H-terminated Si(001)-(2×1) except at the reaction site, reaction SiH4(g) → SiH3* + H* (dissociative adsorption) at the two atoms of one dimer (bare Si and bare Si), 2.36 nm² surface cell by HSE06-D3(BJ)//r2SCAN+rVV10 (remark: not checked against measurements) -> adsorption energy of the reactant before it reacts (negative values mean binding) -0.41 eV, reaction energy with the separated reactants as the zero of energy, to the product -2.45 eV
SiO$_{2}$(101) (α-cristobalite, 4.9 F/nm²), etch step (*O)2SiF2 + COF2(g) → (*O)SiF3 + *OCOF (COF2 breaking the Si-O back bond; once the site has reacted with 1 HF), 1.63 nm² surface cell by rev-vdW-DF2//r2SCAN+rVV10 (remark: not checked against measurements) -> ΔE$_{ads}$ prior to reaction (< 0 when bound) -0.22 eV, product energy minus the sum of the isolated reactant energies -0.12 eV, reaction energy ΔE at the best site identified (product minus isolated reactants) -0.38 eV